First-principles data

Compound; System; Method; Remark; Electronic reaction energy [eV]; Reaction free energy with each gas at 1 bar (200 °C) [eV]; Reaction free energy with each gas at 1 bar (300 °C) [eV]; Reaction free energy with each gas at 1 bar (400 °C) [eV]
reaction Ni(Me-amd)2(g) → Ni(s) + CH3NC(CH3)NCH2(g) + CH3CHNCH3(g) + HCN(g) + H2(g); Me-amd: N,N'-dimethylacetamidinate; optB88-vdW//rev-vdW-DF2; this method missed its lab check, putting depositions too far uphill; 2.32; -0.20; -0.64; -1.08
reaction MoI4(gas) + 4 SiH3N(CH3)2(gas) ⟶ MoSi2(solid) + 4 CH3NCH2(gas) + 2 SiI2(gas) + 8 H2(gas); -; r2SCAN+rVV10//rev-vdW-DF2; this method missed its lab check, putting depositions too far uphill; 6.42; 0.06; -1.05; -2.17
the reaction Ir(CH2CHCH2)(CO)3(g) + 17/4 O2(g) → Ir(s) + 3 CO2(g) + 3 CO(g) + 5/2 H2O(g); -; r2SCAN+rVV10//rev-vdW-DF2; this method missed its lab check, putting depositions too far uphill; -15.82; -17.87; -18.28; -18.70
the reaction Pt(acac)2(g) → Pt(s) + 3 C2H4(g) + 4 CO(g) + H2(g); acac: acetylacetonate; rev-vdW-DF2; this method missed its lab check, putting depositions too far uphill; 5.82; -0.12; -1.20; -2.28